Computed values

Compound, Symmetry, Functional, Remark, Density of states within about 0.2 eV of the Fermi level [states/eV per atom]
AuAgPd2In2, P-6m2, DFT-PBE, doubtful, 0.371